{"compound": "Si2N2O with an amorphous structure", "system": "one Ar atom, one amorphous cell, at its Si6N5O1 ring bottleneck, nearest atom 1.56 Å from the center in the gas-free matrix, minimum penetrant–matrix distance Ar–O 2.23 Å", "method": "rev-vdW-DF2 on r²SCAN+rVV10 geometries", "remark": "not checked against measurements; a learned potential made the glass; counted from a lower form of the glass", "diffusion energy barrier ΔE_diff (top of the easiest pathway through the glass, with the lowest-energy site as zero) [eV]": 5.64}
{"compound": "boron-doped wurtzite Al0.75Sc0.25N (8.33% of cation sites)", "system": "(0001) thin film, 0% epitaxial strain, one Al32Sc12B4N48 SQS supercell, lowest unconstrained path found for ferroelectric switching of 48 f.u.", "method": "DFT-r2SCAN", "remark": "not checked against measurements", "transition-state energy for polarization switching, relative to the initial polar state [meV per formula unit]": 56.2}
{"compound": "H-Si(110) surface with each top Si atom singly terminated", "system": "etch step (*Si)(*SiH)2SiF + HF(g) → (*Si)(*SiH)SiF2 + *SiH2 (HF breaking the Si-Si chain bond), 1.25 nm² surface cell", "method": "HSE06-D3(BJ)//r²SCAN+rVV10 with a ωB97M-V cluster correction", "remark": "r2SCAN+rVV10 missed its lab check on barriers", "activation energy Ea with respect to the adsorbed reactant state [eV]": 2.07, "energy of the transition state with respect to the infinitely separated reactants [eV]": 1.80, "reverse activation energy [eV]": 2.23}
{"compound": "cubic GaN (110) slab model (rock salt, Fm-3m, 16 cation layers, no substrate)", "system": "adsorbate-free", "method": "r²SCAN+rVV10", "remark": "not checked against measurements", "mean bond length in cation plane 1 from each surface, averaged over both sides [Å]": 1.844, "mean bond length in cation plane 2 from each surface, averaged over both sides [Å]": 1.907, "mean bond length in cation plane 3 from each surface, averaged over both sides [Å]": 1.925, "mean bond length in cation plane 4 from each surface, averaged over both sides [Å]": 1.999, "mean bond length in cation plane 5 from each surface, averaged over both sides [Å]": 2.068, "mean bond length in cation plane 6 from each surface, averaged over both sides [Å]": 2.108}
{"compound": "4H-silicon carbide", "system": "carbon self-interstitial (C_i), N↑ − N↓ equivalent to 1 μB at q = -1 and 0 μB at q = -2", "method": "HISS", "remark": "this method missed its lab check", "transition level ε(-/2-) measured from the VBM [eV]": 3.14, "transition level ε(-/2-) measured down from the CBM [eV]": 0.54}
{"compound": "methyl-functionalized amorphous SiO2 (model of SiOCH) with 2.8 Si-CH3/nm² and 1.4 OH/nm²", "system": "reaction O-H* + Si2Cl6 → O-SiCl3* + SiHCl3, 1.45 nm² surface unit cell, gas-phase pressure of 10 Pa", "method": "transition-state theory on rev-vdW-DF2//r²SCAN+rVV10", "remark": "this method missed its lab check on sticking probabilities; one patch of a glass that a learned potential made; the slab may have a lower form; with estimated vibrations", "log10(net TOF / s⁻¹) at 150 °C, without competing reactions": -14.7, "log10(net TOF / s⁻¹) at 250 °C, without competing reactions": -12.3, "log10(net TOF / s⁻¹) at 350 °C, without competing reactions": -10.6, "log10(net TOF / s⁻¹) at 450 °C, without competing reactions": -9.4}
{"compound": "surface reaction PH(ads) → H(ads) + P(ads) on Rh(111)", "method": "harmonic transition-state theory on r²SCAN+rVV10//rev-vdW-DF2", "remark": "the same calculation in rev-vdW-DF2 missed its lab check on barriers; the saddle is mainly another motion than the bond's breaking; the slab's lower magnetic state isn't used", "log10(kf/s⁻¹) at 200 °C": 9.5, "log10(kf/s⁻¹) at 300 °C": 10.2, "log10(kf/s⁻¹) at 400 °C": 10.6, "log10 kb (s⁻¹ per site, unit coverages) at 300 °C": 4.7}
{"compound": "CF3CHO(ads) on Ru(0001)", "method": "rev-vdW-DF2", "minimum adsorbate–surface O–Ru distance [Å]": 2.14, "minimum adsorbate–surface C–Ru distance [Å]": 2.13, "d_O–C of the adsorbed species [Å]": 1.42, "d_C–H of the adsorbed species [Å]": 1.11, "d(C–C) in the adsorbate [Å]": 1.52, "longest C-F bond length in the adsorbate [Å]": 1.39}
{"compound": "amorphous mixed oxide of indium, gallium and zinc in the atomic proportions 10:1:1", "system": "O atom (bonded to 3 In and 1 Zn; 3.54 Å from the defect) at interstitial H (charge +1; as a hydroxyl; nearest metals In at 2.6 Å, In at 2.6 Å, Ga at 2.7 Å, In at 3.1 Å and Zn at 3.2 Å)", "method": "DFT-r2SCAN", "remark": "such values missed their lab check; a learned potential made the glass", "¹⁷O quadrupole coupling constant (C_Q) [MHz]": -2.74, "electric field gradient asymmetry parameter": 0.75}
{"compound": "TiO2:Ga,H (rutile, 1 Ga_Ti + 1 H_i in 16 f.u.)", "system": "lowest-energy configuration found, zero stress, space group P1", "method": "r²SCAN+rVV10", "remark": "not checked against measurements; the rutile cell can't hold a distortion that may lower it", "ECN of Ga": 6, "greatest distance of any Ga atom from its ideal site [Å]": 0.06, "greatest distance of any O atom from its ideal site [Å]": 0.21, "mean bond distance around H [Å]": 0.979, "minimum H bond distance d_min [Å]": 0.979, "ECN of H": 1}
{"compound": "m-HfO2(-111) chlorinated to 9.2 Cl per nm²", "system": "reaction Hf(CH3)* + Cl* + CH4(g) → Hf(CH3)2* + HCl(g) at a top Hf atom (originally bonded to 4 O and 3 Cl), 1.31 nm² surface cell", "method": "rev-vdW-DF2//r²SCAN+rVV10", "remark": "not checked against measurements; includes the strain of a crowded layer; may include a rearrangement of the surface", "ligand uptake energy (negative = exothermic) [eV]": 2.12}
{"compound": "beta-silicon nitride", "system": "boron–carbon complex (B_Si–C_N), charge +1, spin 1/2, on the N site with 3 Si at a mean 1.73 Å, about C1 symmetry, nucleus: Si with 4 N at 1.70 to 1.91 Å, 2.71 Å from the atom with the most spin", "method": "DD-PBE0 on HSE06 geometries", "Voronoi spin population of the atom [electrons]": 0.010}